Q: What does HSE06 give for the Fe-Al pair (Fe_Ga–Al_Ga) in monoclinic Ga2O3 (charge 0, spin 5/2, on the Ga site with 6 O at a mean 2.00 Å and the Ga site with 6 O at a mean 2.00 Å, about C1 symmetry, nucleus: O with 2 Ga at 1.83 to 1.95 Å and 1 Fe at 1.96 Å, 1.96 Å from the atom with the most spin)?
A: The ¹⁷O principal hyperfine coupling constant (smallest in magnitude) is -9.42 MHz, the ¹⁷O A-tensor eigenvalue of intermediate magnitude is -12.0 MHz, the largest-magnitude principal value of the ¹⁷O hyperfine tensor is -18.3 MHz and the core contribution to the ¹⁷O Fermi contact term is 3.54 MHz.

Q: What does HSE06 give for N on O's site next to Si on Hf's site in HfO2 (Pca21) (charge 0, spin 1/2, on the O site with 3 Hf at a mean 2.10 Å, about C1 symmetry, nucleus: O with 1 Si at 1.97 Å and 3 Hf at 2.14 to 2.30 Å, 2.64 Å from the atom with the most spin) (remark: this charge is never the stable one; the electron may be partly the host's own)?
A: The ¹⁷O principal hyperfine coupling constant (smallest in magnitude) is -4.33 MHz, the ¹⁷O A-tensor eigenvalue of intermediate magnitude is -4.60 MHz, the largest-magnitude principal value of the ¹⁷O hyperfine tensor is -16.9 MHz and the core contribution to the ¹⁷O Fermi contact term is 2.99 MHz.

Task: estimate the HSE06 result for Y on Zr's site in HfZrO4 (Pc) (polar orthorhombic phase, Hf and Zr in alternate (001) planes, charge +1, spin 1, about C1 symmetry, nucleus: O with 1 Zr at 2.13 Å, 1 Hf at 2.19 Å and 1 Y at 2.38 Å, with the most spin) (remark: a lower, rearranged state exists).
Answer: ¹⁷O principal hyperfine coupling constant (smallest in magnitude) 36.8 MHz, ¹⁷O A-tensor eigenvalue of intermediate magnitude 38.0 MHz, largest-magnitude principal value of the ¹⁷O hyperfine tensor -142 MHz and core contribution to the ¹⁷O Fermi contact term 51.4 MHz

Task: estimate the HSE06 result for Ni in an interstitial position (Ni_i) in sapphire (Al2O3) (charge -1, spin 1/2, about C1 symmetry, nucleus: O with 4 Al at 1.81 to 2.01 Å and 1 Ni at 2.22 Å, 2.22 Å from the atom with the most spin) (remark: this charge is never the stable one).
Answer: ¹⁷O principal hyperfine coupling constant (smallest in magnitude) -195 MHz, ¹⁷O A-tensor eigenvalue of intermediate magnitude -196 MHz, largest-magnitude principal value of the ¹⁷O hyperfine tensor -228 MHz and core contribution to the ¹⁷O Fermi contact term 5.62 MHz

Task: estimate the HSE06 result for the Ta-N pair (Ta_Zr–N_O) in m-ZrO2 (charge +1, spin 1/2, on the O site with 3 Zr at a mean 2.09 Å, about C1 symmetry, nucleus: O with 3 Zr at 2.03 to 2.18 Å, 2.81 Å from the atom with the most spin) (remark: this charge is never the stable one).
Answer: ¹⁷O principal hyperfine coupling constant (smallest in magnitude) -4.13 MHz, ¹⁷O A-tensor eigenvalue of intermediate magnitude -4.42 MHz, largest-magnitude principal value of the ¹⁷O hyperfine tensor -18.8 MHz and core contribution to the ¹⁷O Fermi contact term 3.92 MHz